Simulation summary

Compound & Case & Method & Remark & Polar cation–anion off-centring along the film normal in cation layer 1 [Å] & Polar cation–anion off-centring along the film normal in cation layer 2 [Å] & Polar cation–anion off-centring along the film normal in cation layer 3 [Å] & Polar cation–anion off-centring along the film normal in cation layer 4 [Å] & Polar cation–anion off-centring along the film normal in cation layer 5 [Å] & Polar cation–anion off-centring along the film normal in cation layer 6 [Å] \\
\hline
short-circuited metal-insulator-metal stack of hexagonal wurtzite Al0.67Sc0.33N(0001) with SrO-terminated SrMoO3(001) on both sides & 8 cation planes thick, ordered alloy with zigzag chains of the rarer cation, cubic perovskite SrMoO3 strained to fit the film, abrupt single-domain model, planes counted from the interface that the polarization points away from & r²SCAN+rVV10 & not checked against measurements; an electrode reconstructed & 0.40 & 0.33 & 0.33 & 0.33 & 0.32 & 0.33 \\